Calculated properties

r²SCAN+rVV10//rev-vdW-DF2 run on Al/Cu-terminated η2-CuAl(001) slab (axes b < c < a) with adsorbed Al(CH₃), 1.23 nm² cell (remark: not checked against measurements) finished: integral formation energy per adsorbate at 0.8 nm⁻², Al(s)/CH₄(g)/H₂(g) references = 0.53 eV, integral formation energy per adsorbate at 5.7 nm⁻², Al(s)/CH₄(g)/H₂(g) references = 0.00 eV, integral formation energy per adsorbate at 8.1 nm⁻², Al(s)/CH₄(g)/H₂(g) references = 0.01 eV, integral formation energy per adsorbate at 8.9 nm⁻², Al(s)/CH₄(g)/H₂(g) references = 0.19 eV, integral formation energy per adsorbate at 9.7 nm⁻², Al(s)/CH₄(g)/H₂(g) references = 0.33 eV, integral formation energy per adsorbate at 10.6 nm⁻², Al(s)/CH₄(g)/H₂(g) references = 0.46 eV
rev-vdW-DF2 run on adlayer of iPr-amd on Al/Cu-terminated θ-CuAl2(101), 1.88 nm² cell, iPr-amd: N,N'-diisopropylacetamidinate (remark: not checked against measurements; the surface itself rearranges) finished: ΔEf per adsorbate at θ = 2.1 nm⁻² (ref. CH₄(g), NH₃(g), H₂(g)) = 5.65 eV